Computed values

- HfNb7Al2C6 (space group P3m1): DFT-PBEsol electronic density of states near the Fermi level (within about 0.4 eV) 0.243 states/eV per atom, modulus of rigidity (Hill average) 157.8 GPa, VRH Young's modulus 383.3 GPa, elastic constant C11 445.0 GPa, elastic constant C12 123.1 GPa, elastic constant C13 129.7 GPa